{"compound": "Al3BAs4", "space_group": "Pmm2, no. 25", "method": "PBEsol", "calculated direct gap E_g,dir [eV]": 0.716}
{"compound": "BaAgAuF6", "space_group": "C2, no. 5", "system": "shear strain of +6.75% between the [001] and [010] directions", "method": "LDA", "E_strain [meV atom⁻¹]": 0.406, "σ_shear [GPa]": 0.130}
{"compound": "Cd2SeTe", "space_group": "R-3m", "method": "r2SCAN", "electronic density of states near the Fermi level (within about 0.2 eV) [states/eV per atom]": 0.245, "average Fermi velocity [10⁵ m/s]": 4.049}
{"compound": "La2CuAuZn4Ge2", "space_group": "Amm2, no. 38", "method": "BEEF-vdW", "electronic density of states near the Fermi level (within about 0.4 eV) [states/eV per atom]": 0.410}